Computed values

When the reaction Sn* + 4 F* + 4 CF3COOH(g) → Sn vacancy + Sn(CF3COO)4(g) + 4 HF(g) at a top Sn atom (originally bonded to 6 F) on (001) SnF4 surface (A = 1.65 nm² per surface cell) is calculated with RPBE//r2SCAN+rVV10 (remark: r2SCAN+rVV10 missed its lab check on which materials etch), the overall reaction energy per atom removed is 2.07 eV. We ran r2SCAN-D4//ωB97X-D3(BJ) on the gas-phase dissociative ionization e⁻ + MgCp(iPr) → MgCp + iPr⁺ + 2 e⁻ (remark: not checked against measurements) and found that its thermochemical threshold energy at 0 K is 9.30 eV. When the gas-phase dissociative ionization e⁻ + Zr(NMe2)3(SMe) → Zr(NMe2)2(SMe)⁺ + NMe2 + 2 e⁻ is calculated with ωB97M-V//ωB97X-D3(BJ) (remark: not checked against measurements), the thermochemical threshold energy at 0 K is 9.40 eV. When the Zn(Ti) defect in hexagonal Ti2AlN (space group P63/mmc, hexagonal) is calculated with DFT-r2SCAN, the Bader charge of Zn is -0.12 e, the magnetic moment of Zn is 0 μB, the relaxation volume is 1.0 Å³, the shortest Zn-N distance is 2.35 Å, the shortest Zn-Al distance is 2.61 Å and the shortest Zn-Ti distance is 2.97 Å. When a single adatom of Os on a one-layer-thick MoSe2 sheet is calculated with r2SCAN+rVV10 (remark: this method missed its lab check on metal adatoms; the adatom is metastable, as it's lower once it enters or rearranges the surface), the adsorption energy from the free atom (negative if bound) is -2.495 eV. We ran r2SCAN+rVV10//rev-vdW-DF2 on Cl adatom on Ni/Si-terminated NiSi(111) pre-dosed with CO at 8.6 nm⁻² (lateral cell area: 1.16 nm²) (remark: the same calculation in rev-vdW-DF2 missed its lab check on clean surfaces; the surface itself rearranges; the layer rearranges into a higher form than its reference, and a lower one may exist) and found that its adsorption energy (negative if bound) is -3.42 eV and its change in adsorption energy from the clean surface (positive if weaker) is 0.55 eV. We ran DFT-HSE06 on a substitutional vanadium impurity at the Si site in 4H-SiC (4H polytype, charge 0, spin 1/2, on the quasi-cubic site of Si, about Cs symmetry, nucleus: C with 3 Si at 1.87 to 1.88 Å and 1 V at 1.99 Å, 1.99 Å from the atom with the most spin) and found that its isotropic ¹³C hyperfine coupling a is -19.8 MHz, its axial ¹³C hyperfine coupling b (A∥ = a + 2b) is -0.90 MHz, its net spin on the atom (in its Voronoi cell) is -0.012 electrons, its net s spin on the atom (in its PAW sphere) is -0.003 electrons and its net p spin on the atom (in its PAW sphere) is -0.017 electrons. When the reaction Hf(N(CH3)2)2(NH2)(Cp)* → Hf(HN(CH3)2)(N(CH3)2)Cp(NH)* on Hf/N-terminated HfN(100) is calculated with harmonic transition-state theory on rev-vdW-DF2 (remark: this method missed its lab check on barriers; a much lower path may exist), the log10 of the forward rate constant in s⁻¹ (200 °C) is -3.0, the log10 of the forward rate constant in s⁻¹ (300 °C) is -0.1, the log10 of the forward rate constant in s⁻¹ (400 °C) is 2.0 and the log10 of the backward rate constant in s⁻¹ (300 °C) is 6.4.